Simulation summary

adsorbed Mo monomer on S-modified Cu(100) (¼ ML S) by transition-state theory on PBEsol with r2SCAN+rVV10's prefactor (remark: not checked against measurements; the adatom is metastable, as it's lower once it enters or rearranges the surface; functionals disagree on its spin; the added element's arrangement is assumed) -> rate constant k_hop(25 °C) per path, easiest direction 0.0070 s⁻¹, rate constant k_hop(100 °C) per path, easiest direction 6.0 s⁻¹, rate constant k_hop(250 °C) per path, easiest direction 13000 s⁻¹, rate constant k_hop(400 °C) per path, easiest direction 930000 s⁻¹
isolated Ru adatom on Ru(0001) by transition-state theory on RPBE with r2SCAN+rVV10's prefactor (remark: the same calculation in r2SCAN+rVV10 missed its lab check on barriers; functionals disagree on its spin) -> rate constant k_hop(25 °C) per path, easiest direction 4400 s⁻¹, rate constant k_hop(100 °C) per path, easiest direction 260000 s⁻¹, rate constant k_hop(250 °C) per path, easiest direction 2.8e+07 s⁻¹, rate constant k_hop(400 °C) per path, easiest direction 3.7e+08 s⁻¹
single Co adatom on 1 ML pseudomorphic Cu/Mo(110) by transition-state theory on r2SCAN+rVV10 (remark: not checked against measurements; the adatom is metastable, as it's lower once it enters or rearranges the surface; it's partly embedded in the top layer; the added element's arrangement is assumed) -> rate constant k_hop(25 °C) per path, easiest direction 250 s⁻¹, rate constant k_hop(100 °C) per path, easiest direction 30000 s⁻¹, rate constant k_hop(250 °C) per path, easiest direction 7.2e+06 s⁻¹, rate constant k_hop(400 °C) per path, easiest direction 1.5e+08 s⁻¹